When Cd₅PbSe₂S₃Te in Cm is calculated with PBEsol, the mixing energy relative to PbCd₅Se₅Te and PbCd₅S₅Te in the Cm structure is 11.95 meV/atom.